Computed values

When Al6 cluster on Rh(111) (most favorable adsorption geometry found, cluster unreacted with the surface) is calculated with RPBE (remark: the same calculation in r2SCAN+rVV10 missed its lab check; a larger cell may hold a lower, longer shape), the island binding energy per atom with respect to well-separated adatoms (> 0 if bound) is 0.22 eV, the detachment energy of one atom to an isolated adatom is 0.42 eV, the formation energy per atom relative to the bulk metal is -1.02 eV, the cluster binding energy per atom with respect to atoms in vacuum (> 0 if bound) is 4.18 eV, the energy required to break up into separate 4- and 2-atom clusters on the surface is 0.64 eV and the energy required to break up into separate 3- and 3-atom clusters on the surface is 0.39 eV.
When a 3-atom Mo cluster on Si(100)-(2×1), with one Cl on each dimer atom (lowest form found, including any reaction with the surface) is calculated with r2SCAN+rVV10 (remark: this method missed its lab check; an atom lies within the surface; includes the cost of raising sunken adatoms to the surface; it reacts with the surface, and a lower structure may well be missing), the island binding energy per atom with respect to well-separated adatoms (> 0 if bound) is 1.32 eV.
When niobium cluster (n = 6) on a monolayer WSe2 support (most favorable adsorption geometry found, cluster unreacted with the surface) is calculated with GGA-PBEsol (remark: the same calculation in r2SCAN+rVV10 missed its lab check), the island binding energy per atom with respect to well-separated adatoms (> 0 if bound) is 3.00 eV, the formation energy per atom relative to the bulk metal is 2.46 eV, the energy required to break up into separate 4- and 2-atom clusters on the surface is 5.38 eV and the energy required to break up into separate 3- and 3-atom clusters on the surface is 4.88 eV.
We ran RPBE on a 4-atom Mo cluster on Al(111) (lowest form found, unreacted with the surface) (remark: the same calculation in r2SCAN+rVV10 missed its lab check; rests on an intact structure that is metastable against reacting with the surface) and found that its island binding energy per atom with respect to well-separated adatoms (> 0 if bound) is 1.31 eV, its detachment energy of one atom to an isolated adatom is 1.58 eV, its formation energy per atom relative to the bulk metal is 1.69 eV, its cluster binding energy per atom with respect to atoms in vacuum (> 0 if bound) is 3.97 eV and its energy required to break up into separate 2- and 2-atom clusters on the surface is 1.63 eV.
When the clean α-Al2O3(0001) surface with an adsorbed Au_4 cluster (most favorable adsorption geometry found, cluster unreacted with the surface) is calculated with GGA-PBEsol (remark: the same calculation in r2SCAN+rVV10 missed its lab check; the flat form isn't level), the island binding energy per atom with respect to well-separated adatoms (> 0 if bound) is 1.46 eV, the detachment energy of one atom to an isolated adatom is 2.04 eV, the formation energy per atom relative to the bulk metal is 1.26 eV, the cluster binding energy per atom with respect to atoms in vacuum (> 0 if bound) is 2.47 eV and the energy required to break up into separate 2- and 2-atom clusters on the surface is 0.95 eV.
We ran rev-vdW-DF2 on a 3-atom rhodium nucleus on the graphene surface (most favorable adsorption geometry found, cluster unreacted with the surface) (remark: the same calculation in r2SCAN+rVV10 missed its lab check) and found that its island binding energy per atom with respect to well-separated adatoms (> 0 if bound) is 1.03 eV, its detachment energy of one atom to an isolated adatom is 1.83 eV, its formation energy per atom relative to the bulk metal is 3.19 eV and its cluster binding energy per atom with respect to atoms in vacuum (> 0 if bound) is 2.92 eV.
When a 2-atom Mo cluster on bare TiN(111), ending in Ti (lowest form found, unreacted with the surface) is calculated with RPBE (remark: the same calculation in r2SCAN+rVV10 missed its lab check; the program warned about an electronic state; the slab's magnetism may be an artefact), the island binding energy per atom with respect to well-separated adatoms (> 0 if bound) is 0.73 eV, the detachment energy of one atom to an isolated adatom is 1.46 eV, the formation energy per atom relative to the bulk metal is 1.00 eV and the cluster binding energy per atom with respect to atoms in vacuum (> 0 if bound) is 4.65 eV.
When In_2/α-cristobalite SiO2(101) with 4.9 single Si–OH groups per nm² (most favorable adsorption geometry found, cluster unreacted with the surface) is calculated with GGA-PBEsol (remark: the same calculation in r2SCAN+rVV10 missed its lab check), the island binding energy per atom with respect to well-separated adatoms (> 0 if bound) is 0.40 eV, the detachment energy of one atom to an isolated adatom is 0.80 eV and the cluster binding energy per atom with respect to atoms in vacuum (> 0 if bound) is 1.00 eV.
When Ti_2 cluster on the clean TiC(100) surface (most favorable adsorption geometry found, cluster unreacted with the surface) is calculated with GGA-PBEsol (remark: the same calculation in r2SCAN+rVV10 missed its lab check), the island binding energy per atom with respect to well-separated adatoms (> 0 if bound) is 0.27 eV, the detachment energy of one atom to an isolated adatom is 0.54 eV, the formation energy per atom relative to the bulk metal is 1.00 eV and the cluster binding energy per atom with respect to atoms in vacuum (> 0 if bound) is 4.82 eV.
We ran rev-vdW-DF2 on iridium cluster (n = 4) on a monolayer MoSe2 support (most favorable adsorption geometry found, cluster unreacted with the surface) (remark: the same calculation in r2SCAN+rVV10 missed its lab check; rests on an intact structure that is metastable against reacting with the surface) and found that its island binding energy per atom with respect to well-separated adatoms (> 0 if bound) is 1.35 eV, its detachment energy of one atom to an isolated adatom is 2.16 eV and its energy required to break up into separate 2- and 2-atom clusters on the surface is 3.79 eV.
When Mo3 cluster on Ti(0001) (most favorable adsorption geometry found, cluster unreacted with the surface) is calculated with r2SCAN+rVV10 (remark: this method missed its lab check; rests on an intact structure that is metastable against reacting with the surface; the slab's magnetism may be an artefact), the island binding energy per atom with respect to well-separated adatoms (> 0 if bound) is 0.63 eV, the detachment energy of one atom to an isolated adatom is 1.01 eV, the formation energy per atom relative to the bulk metal is 1.31 eV and the cluster binding energy per atom with respect to atoms in vacuum (> 0 if bound) is 4.68 eV.
We ran rev-vdW-DF2 on cobalt cluster (n = 5) on a monolayer WS2 support (most favorable adsorption geometry found, cluster unreacted with the surface) (remark: the same calculation in r2SCAN+rVV10 missed its lab check) and found that its island binding energy per atom with respect to well-separated adatoms (> 0 if bound) is 0.64 eV, its detachment energy of one atom to an isolated adatom is 0.68 eV, its formation energy per atom relative to the bulk metal is 2.02 eV and its cluster binding energy per atom with respect to atoms in vacuum (> 0 if bound) is 3.15 eV.
We ran GGA-PBEsol on a 5-atom Ti cluster on bare MgO(100) (lowest form found, unreacted with the surface) (remark: the same calculation in r2SCAN+rVV10 missed its lab check) and found that its island binding energy per atom with respect to well-separated adatoms (> 0 if bound) is 1.97 eV, its detachment energy of one atom to an isolated adatom is 2.68 eV, its formation energy per atom relative to the bulk metal is 1.93 eV, its cluster binding energy per atom with respect to atoms in vacuum (> 0 if bound) is 3.89 eV and its energy required to break up into separate 3- and 2-atom clusters on the surface is 3.62 eV.
When a 2-atom titanium cluster on oxygen-covered Ru(0001) (1/4 monolayer, hcp hollows, 2×2) (most stable isomer identified, with any surface reaction) is calculated with RPBE (remark: the same calculation in r2SCAN+rVV10 missed its lab check; it reacts with the surface, and a lower structure may well be missing), the island binding energy per atom with respect to well-separated adatoms (> 0 if bound) is 0.89 eV, the formation energy per atom relative to the bulk metal is -2.41 eV and the cluster binding energy per atom with respect to atoms in vacuum (> 0 if bound) is 7.22 eV.
We ran RPBE on a 3-atom iridium cluster supported on bare β-Mo2N(001) (most favorable adsorption geometry found, cluster unreacted with the surface) (remark: the same calculation in r2SCAN+rVV10 missed its lab check; rests on an intact structure that is metastable against reacting with the surface) and found that its island binding energy per atom with respect to well-separated adatoms (> 0 if bound) is -0.10 eV, its detachment energy of one atom to an isolated adatom is 0.70 eV, its formation energy per atom relative to the bulk metal is 0.97 eV and its cluster binding energy per atom with respect to atoms in vacuum (> 0 if bound) is 5.56 eV.
We ran RPBE on a supported Mn_3 cluster on bare c-TaN(100) with a distorted substrate (most favorable adsorption geometry found, cluster unreacted with the surface) (remark: the same calculation in r2SCAN+rVV10 missed its lab check; a much lower form may have been missed; rests on an intact structure that is metastable against reacting with the surface; a soft, vacancy-free slab, unlike the real crystal) and found that its island binding energy per atom with respect to well-separated adatoms (> 0 if bound) is 0.49 eV, its detachment energy of one atom to an isolated adatom is 0.72 eV and its cluster binding energy per atom with respect to atoms in vacuum (> 0 if bound) is 2.09 eV.
We ran GGA-PBEsol on Ni_6 cluster on the clean AlN(10-10) surface (most favorable adsorption geometry found, cluster unreacted with the surface) (remark: the same calculation in r2SCAN+rVV10 missed its lab check) and found that its island binding energy per atom with respect to well-separated adatoms (> 0 if bound) is 0.94 eV, its detachment energy of one atom to an isolated adatom is 1.04 eV, its formation energy per atom relative to the bulk metal is 1.18 eV, its cluster binding energy per atom with respect to atoms in vacuum (> 0 if bound) is 4.28 eV, its energy required to break up into separate 4- and 2-atom clusters on the surface is 1.21 eV and its energy required to break up into separate 3- and 3-atom clusters on the surface is 1.09 eV.
We ran GGA-PBEsol on a 2-atom Pd cluster on Mo(110) (lowest form found, unreacted with the surface) (remark: the same calculation in r2SCAN+rVV10 missed its lab check) and found that its island binding energy per atom with respect to well-separated adatoms (> 0 if bound) is 0.07 eV, its detachment energy of one atom to an isolated adatom is 0.14 eV, its formation energy per atom relative to the bulk metal is -0.44 eV and its cluster binding energy per atom with respect to atoms in vacuum (> 0 if bound) is 4.89 eV.
We ran RPBE on 5-atom cobalt cluster on the (0001) surface of cobalt (most favorable adsorption geometry found, cluster unreacted with the surface) (remark: the same calculation in r2SCAN+rVV10 missed its lab check) and found that its island binding energy per atom with respect to well-separated adatoms (> 0 if bound) is 0.37 eV, its detachment energy of one atom to an isolated adatom is 0.67 eV, its formation energy per atom relative to the bulk metal is 0.62 eV, its cluster binding energy per atom with respect to atoms in vacuum (> 0 if bound) is 3.73 eV and its energy required to break up into separate 3- and 2-atom clusters on the surface is 1.01 eV.
When a 5-atom Al cluster on Cu(100) (lowest form found, unreacted with the surface) is calculated with RPBE (remark: the same calculation in r2SCAN+rVV10 missed its lab check; a larger cell may hold a lower, longer shape), the island binding energy per atom with respect to well-separated adatoms (> 0 if bound) is 0.22 eV, the detachment energy of one atom to an isolated adatom is 0.20 eV, the formation energy per atom relative to the bulk metal is -0.10 eV, the cluster binding energy per atom with respect to atoms in vacuum (> 0 if bound) is 3.26 eV and the energy required to break up into separate 3- and 2-atom clusters on the surface is 0.54 eV.
We ran GGA-PBEsol on a 3-atom Ir cluster on Si0.5Ge0.5(100)-(2×1), with one H on each dimer atom (lowest form found, including any reaction with the surface) (remark: the same calculation in r2SCAN+rVV10 missed its lab check; may include a change of the surface itself; it reacts with the surface, and a lower structure may well be missing) and found that its island binding energy per atom with respect to well-separated adatoms (> 0 if bound) is 1.02 eV, its formation energy per atom relative to the bulk metal is 0.73 eV and its cluster binding energy per atom with respect to atoms in vacuum (> 0 if bound) is 7.64 eV.
When a cluster of 4 Au atoms on the bare monoclinic HfO2(-111) surface (most favorable adsorption geometry found, cluster unreacted with the surface) is calculated with GGA-PBEsol (remark: the same calculation in r2SCAN+rVV10 missed its lab check; the flat form isn't level), the island binding energy per atom with respect to well-separated adatoms (> 0 if bound) is 1.32 eV, the detachment energy of one atom to an isolated adatom is 2.18 eV, the formation energy per atom relative to the bulk metal is 1.16 eV, the cluster binding energy per atom with respect to atoms in vacuum (> 0 if bound) is 2.57 eV and the energy required to break up into separate 2- and 2-atom clusters on the surface is 0.66 eV.
We ran GGA-PBEsol on a 2-atom W cluster on bare GaN(10-10) (lowest form found, unreacted with the surface) (remark: the same calculation in r2SCAN+rVV10 missed its lab check; rests on an intact structure that is metastable against reacting with the surface) and found that its island binding energy per atom with respect to well-separated adatoms (> 0 if bound) is 0.75 eV, its detachment energy of one atom to an isolated adatom is 1.50 eV, its formation energy per atom relative to the bulk metal is 3.47 eV and its cluster binding energy per atom with respect to atoms in vacuum (> 0 if bound) is 5.68 eV.
When a 3-atom Rh cluster on bare NiSi(010), in the setting Pnma, whose b is the shortest axis (most stable isomer identified, with any surface reaction) is calculated with r2SCAN+rVV10 (remark: this method missed its lab check; may include a change of the surface itself; it reacts with the surface, and a lower structure may well be missing; the thin slab distorts; the surface is metastable, as it has a lower form), the island binding energy per atom with respect to well-separated adatoms (> 0 if bound) is -0.04 eV, the formation energy per atom relative to the bulk metal is -1.02 eV and the cluster binding energy per atom with respect to atoms in vacuum (> 0 if bound) is 6.81 eV.
When Ru2 cluster on Pt(111) (most favorable adsorption geometry found, cluster unreacted with the surface) is calculated with GGA-PBEsol (remark: the same calculation in r2SCAN+rVV10 missed its lab check; its magnetic state differs between methods), the island binding energy per atom with respect to well-separated adatoms (> 0 if bound) is 0.47 eV, the detachment energy of one atom to an isolated adatom is 0.93 eV, the formation energy per atom relative to the bulk metal is 2.03 eV and the cluster binding energy per atom with respect to atoms in vacuum (> 0 if bound) is 5.74 eV.
We ran rev-vdW-DF2 on 2-atom Au nanocluster on ML h-BN (most favorable adsorption geometry found, cluster unreacted with the surface) (remark: the same calculation in r2SCAN+rVV10 missed its lab check) and found that its island binding energy per atom with respect to well-separated adatoms (> 0 if bound) is 1.28 eV, its detachment energy of one atom to an isolated adatom is 2.55 eV, its formation energy per atom relative to the bulk metal is 1.71 eV and its cluster binding energy per atom with respect to atoms in vacuum (> 0 if bound) is 1.66 eV.
When Ta_3 cluster on the bare WC(0001) surface with W as the outermost layer (most favorable adsorption geometry found, cluster unreacted with the surface) is calculated with RPBE (remark: the same calculation in r2SCAN+rVV10 missed its lab check), the island binding energy per atom with respect to well-separated adatoms (> 0 if bound) is 0.62 eV, the detachment energy of one atom to an isolated adatom is 1.19 eV, the formation energy per atom relative to the bulk metal is 1.02 eV and the cluster binding energy per atom with respect to atoms in vacuum (> 0 if bound) is 6.46 eV.
When W_4 cluster on the clean TaC(100) surface (most favorable adsorption geometry found, cluster unreacted with the surface) is calculated with RPBE (remark: the same calculation in r2SCAN+rVV10 missed its lab check), the island binding energy per atom with respect to well-separated adatoms (> 0 if bound) is 1.96 eV, the detachment energy of one atom to an isolated adatom is 3.49 eV, the formation energy per atom relative to the bulk metal is 1.82 eV, the cluster binding energy per atom with respect to atoms in vacuum (> 0 if bound) is 5.84 eV and the energy required to break up into separate 2- and 2-atom clusters on the surface is 3.13 eV.
When Al4 cluster on Ta(110) (most favorable adsorption geometry found, cluster unreacted with the surface) is calculated with GGA-PBEsol (remark: the same calculation in r2SCAN+rVV10 missed its lab check), the island binding energy per atom with respect to well-separated adatoms (> 0 if bound) is 0.35 eV, the detachment energy of one atom to an isolated adatom is 0.58 eV, the formation energy per atom relative to the bulk metal is -0.43 eV, the cluster binding energy per atom with respect to atoms in vacuum (> 0 if bound) is 4.24 eV and the energy required to break up into separate 2- and 2-atom clusters on the surface is 0.69 eV.
We ran RPBE on Cu_3 cluster on the clean ZrN(100) surface (most favorable adsorption geometry found, cluster unreacted with the surface) (remark: the same calculation in r2SCAN+rVV10 missed its lab check) and found that its island binding energy per atom with respect to well-separated adatoms (> 0 if bound) is 0.27 eV, its detachment energy of one atom to an isolated adatom is 0.62 eV, its formation energy per atom relative to the bulk metal is 0.96 eV and its cluster binding energy per atom with respect to atoms in vacuum (> 0 if bound) is 2.08 eV.
When Mo_4/1T-SnS2 (monolayer) (most favorable adsorption geometry found, cluster unreacted with the surface) is calculated with r2SCAN+rVV10 (remark: this method missed its lab check; rests on an intact structure that is metastable against reacting with the surface), the island binding energy per atom with respect to well-separated adatoms (> 0 if bound) is 0.15 eV, the detachment energy of one atom to an isolated adatom is 1.52 eV, the formation energy per atom relative to the bulk metal is 2.06 eV, the cluster binding energy per atom with respect to atoms in vacuum (> 0 if bound) is 3.93 eV and the energy required to break up into separate 2- and 2-atom clusters on the surface is 2.77 eV.
We ran r2SCAN+rVV10 on Ni_2 cluster on the clean InP(110) surface (most stable isomer identified, with any surface reaction) (remark: this method missed its lab check; an atom lies within the surface; it reacts with the surface, and a lower structure may well be missing) and found that its island binding energy per atom with respect to well-separated adatoms (> 0 if bound) is 0.60 eV, its formation energy per atom relative to the bulk metal is 0.56 eV and its cluster binding energy per atom with respect to atoms in vacuum (> 0 if bound) is 4.28 eV.